| Crystal | Symmetry | Case | Method | Wire-grid extinction ratio at 414 nm [dB] | Wire-grid transmittance at 414 nm [%] |
|---|---|---|---|---|---|
| Ag3Ru4Te8SeCl | Pmn21 | gap: HSE06, wavelength: 414, period: 114, width: 34, height: 170 | Meep, on r²SCAN | 48.5 | 60 |